According to SCAN, ordered PtSe0.75S0.25 (space group P-1) (remark: doubtful: it includes the strain energy of another functional's geometry) has a mixing energy relative to PtS and PtSe in the P42/m structure of 4.710 meV atom⁻¹.

According to DFT (PBEsol), Pt2SeS (space group P42) has a mixing energy relative to PtS and PtSe in the P42/m structure of 33.45 meV atom⁻¹.